Calculated properties

When TiFeO$_3$ (P-1) is calculated with r²SCAN+U+rVV10, the mass density is 4.78 g cm⁻³ and the E$_{compound}$ − E$_{competing}$ phases is -20 meV atom⁻¹. When TiFeO3 (R-3) is measured, the density is 4.75 g/cm³ (298 K).
When PN$_5$S$_3$F$_2$ (R3m) is calculated with r²SCAN+rVV10, the atomic volume is 16 Å³ per atom.